Computed values

Task: estimate the PBE0-D3(BJ)/SMD//B3LYP-D4 result for the reaction in which the F⁻ anion splits the Si–O bond of Si(OH)3–OSn(OH)3 (a cluster model of tin silicate) in water (3 extra explicit H2O, [etchant] = 1 M, associative alternative to the lowest pathway found) (remark: this method missed its lab check; the metal has fewer neighbors than in many solids, so may react far more easily than its film; the metal may hold too few waters; forms with a further bridge, which can be much lower, were left out).
Answer: Gibbs energy barrier at 25 °C (largest rise from the reactants or any minimum reached first) 77.1 kJ/mol